Simulation summary

| crystal | space group | case | theory | result |
|---|---|---|---|---|
| Rh5Ag3 | Pmm2 | on the lattice of Co5Ag3 | AM05 | N(E) within ~0.2 eV of EF 1.238 states/eV per atom |
| Y3ZnGa2 | P4/mmm, tetragonal | - | DFT (r2SCAN) | N(E) within ~0.4 eV of EF 0.505 states/eV per atom |
| Ba2Pt2Pd2P3 | I-4m2, tetragonal | - | DFT (r2SCAN) | a-axis length 4.330 angstrom; cell length c 19.52 angstrom; theoretical density 8.806 g/cm³; mean NN distance 2.627 angstrom |
| BaZn2Bi2 | I4/mmm, tetragonal | [110] axis strained uniaxially by +0.5% | DFT (PBEsol) | atomic volume 27.4 Å³ per atom |
| Sc6S2Se2Te5 | C2/m | - | MS-PBEl | theoretical minimum direct band gap 0.923 eV |
| MgHfN2 | P3m1, trigonal | (11-20) biaxial strain, ε = -1% | HSE06+BSE | lowest direct exciton binding energy 0.456 eV; optical gap (lowest bright exciton) 3.915 eV; refractive index at 589 nm including excitonic effects 2.736 |
| In2CuMnS4 | Amm2 | - | TASK | N(E) within ~0.2 eV of EF 0.312 states/eV per atom; near-EF spin polarization -74.49 %; highest spin moment of any atom 4.249 Bohr magnetons |
| V2Pt3S4Se6 | P3m1, trigonal | - | rev-vdW-DF2 | atomic volume 19.8 Å³ per atom |
| C2H12Al2N2 | P2_1/c, monoclinic | - | MVS | hole eff. mass (directional harmonic avg.) 1.748 mₑ |
| Mg2Hg3Te5 | I-4m2, tetragonal | - | hybrid DFT (HSE06) | theoretical bandgap 1.04 eV |
| HfPtIn5 | P4/mmm | - | PET-OMat-S (machine-learned potential) | min. optical phonon freq. at Γ (imag. as negative) 55.56 cm⁻¹ |
| Lu2S3 (lutetium(III) sulfide) | R-3m, rhombohedral | +2% equibiaxial strain in (0001), other strain components zero | r2SCAN+rVV10 | hole eff. mass (directional harmonic avg.) 0.880 mₑ |